Calculated properties

gas-phase dissociative electron attachment e⁻ + Ti(C5Me5)(OMe) → Ti(OMe) + C5Me5⁻ / ωB97M-V//ωB97X-D3(BJ) (remark: not checked against measurements; a ground state's spin is unsure) / thermodynamic threshold energy at 0 K: 3.06 eV
otherwise H-covered Ge(001)-2×1, with its top layer of Si, reaction Cl* + H* → HCl(g) (recombinative desorption; both atoms leave one Si atom) with both atoms from the first of two neighbouring top atoms that aren't dimerised (SiH-Cl and SiH-H), 2.56 nm² cell / r2SCAN+rVV10 (remark: this method missed its lab check on barriers) / Ea: 2.74 eV / reverse barrier height with respect to the products in their adsorbed state: 0.46 eV